First-principles data

FeIrO₄ [I4₁md], Co incorporated on the Fe sublattice, 1 out of 4 / r2SCAN+rVV10 (remark: doubtful: the cells may be in different spin or electronic states, so their differences needn't come from the stated change) / substitution energy E_sub 0.56 eV
Pb₆S₂SeTe₃(010) surface [C2/m], film 19.7 angstroms in thickness / DFT (r2SCAN) / average nearest-neighbour interatomic distance 2.959 Å / slab thickness between the outermost nuclei 18.18 Å / shortest interatomic distance 2.806 Å
BeZn2STe2 [P63mc], (10-10) surface, 3.5 Å film / SOGGA / surface energy γ 0.29 J m⁻²
FeCoPtNi(112̄0) surface [R3m], film 7.8 angstroms in thickness / vdW-DF-C09 / density of electronic states g(E) within roughly 0.2 eV on either side of the Fermi level 1.239 states/eV per atom / spin polarization near the Fermi level -66.91 % / maximum atom-resolved spin moment 3.032 μ_B
titanium diselenide, (001) film, around 8 Å in thickness / DFT (PBEsol) / unit cell dimension a 7.103 Å / cell parameter along the b axis 7.103 Å / average nearest-neighbour interatomic distance 2.456 Å / distance between the outermost atomic planes 5.451 Å
YPd₂Si(112̄0) surface [P6₃/mmc], film 10.6 angstroms in thickness / BLYP / density of electronic states g(E) within roughly 0.2 eV on either side of the Fermi level 0.601 states/eV per atom
Ca3PdIn3Ge2 [P-62m], (10-10) surface, 18.9 Å film / DFT (r2SCAN) (remark: doubtful) / density of electronic states g(E) within roughly 0.2 eV on either side of the Fermi level 0.408 states/eV per atom
La₃GdCd₁₂ [P6̄m2] / DFT (r2SCAN) / ΔHf -0.33 eV atom⁻¹
Cs₂AuMnBr₆(100) surface [I4/mmm], film 3.9 angstroms in thickness / DFT (PBEsol) / surface energy γ 0.12 J m⁻²
ordered GaP₀.₅Sb₀.₅ [Cm] / hybrid DFT (HSE06) / mean atomic volume 24.3 Å^3/atom
Nb₂CSb [R3̄m], neutral missing Sb atom, 28-site supercell, all Δμ = 0 relative to the elemental phases / PET-OMAD-S (machine-learned potential) / formation energy 1.67 eV
Mg₅In(101̄0) surface [R32], film 4.7 angstroms in thickness / DFT (r2SCAN) / work function 3.75 eV
Mg₈Au₃Sn₂(110) surface [Cmmm], film 7.6 angstroms in thickness / r2SCAN+D3(BJ) / work function 3.72 eV
rutile stannic oxide, As incorporated on the O sublattice, 1 out of 16 / DFT (r2SCAN) / computed ε(lowest unoccupied) − ε(highest occupied) 0.323 eV
HfTi₄C₂N₃ [C2/m], neutral N antisite on the C site, 30 atoms/cell / r2SCAN+SOC / density of electronic states g(E) within roughly 0.4 eV on either side of the Fermi level 0.339 states/eV per atom
Ca₂Pt₄Zn₃Sn [P4̄m2], In incorporated on the Zn sublattice (5-fold site), 1 out of 12 / DFT (r2SCAN) / unit cell dimension a 4.242 Å / unit-cell edge length c 10.87 Å / mean distance between the dopant and its 5 nearest neighbours 2.641 Å / relative change in mean atomic volume 1.365 %